Compound & Space group & Functional & Average of the 6 shortest interatomic distances from the O site [Å] \\
\hline
Mg6O5Se & C2/m, No. 12 & HSE06 & 2.201 \\
Br2H2Hf2OTe & Pm, No. 6 & HSE06+D3 & 2.202 \\